{"compound": "aluminium orthovanadate (AlVO₄)", "space_group": "I4̄, tetragonal", "system": "electrons in the conduction band", "method": "r²SCAN+SOC", "600 K Seebeck coefficient when doped to 1e+18 carriers per cubic centimeter [μV/K]": -832, "600 K Seebeck coefficient when doped to 1e+19 carriers per cubic centimeter [μV/K]": -633, "600 K Seebeck coefficient when doped to 1e+20 carriers per cubic centimeter [μV/K]": -435, "600 K Seebeck coefficient when doped to 1e+21 carriers per cubic centimeter [μV/K]": -236}
{"compound": "tin(II) oxide (SnO)", "space_group": "Pca2₁, orthorhombic", "system": "electrons in the conduction band", "method": "HSE06+SOC", "600 K Seebeck coefficient when doped to 1e+18 carriers per cubic centimeter [μV/K]": -611, "600 K Seebeck coefficient when doped to 1e+19 carriers per cubic centimeter [μV/K]": -414, "600 K Seebeck coefficient when doped to 1e+20 carriers per cubic centimeter [μV/K]": -230, "600 K Seebeck coefficient when doped to 1e+21 carriers per cubic centimeter [μV/K]": -97}
{"compound": "Sr₂TaN₃", "space_group": "Cmc2₁, orthorhombic", "system": "hole transport", "method": "r²SCAN+SOC", "600 K Seebeck coefficient when doped to 1e+18 carriers per cubic centimeter [μV/K]": 782, "600 K Seebeck coefficient when doped to 1e+19 carriers per cubic centimeter [μV/K]": 584, "600 K Seebeck coefficient when doped to 1e+20 carriers per cubic centimeter [μV/K]": 387, "600 K Seebeck coefficient when doped to 1e+21 carriers per cubic centimeter [μV/K]": 197}
{"compound": "CuAlTeSe", "space_group": "Cc, monoclinic", "system": "hole transport", "method": "r²SCAN+SOC", "600 K Seebeck coefficient when doped to 1e+18 carriers per cubic centimeter [μV/K]": 592, "600 K Seebeck coefficient when doped to 1e+19 carriers per cubic centimeter [μV/K]": 397, "600 K Seebeck coefficient when doped to 1e+20 carriers per cubic centimeter [μV/K]": 227, "600 K Seebeck coefficient when doped to 1e+21 carriers per cubic centimeter [μV/K]": 116}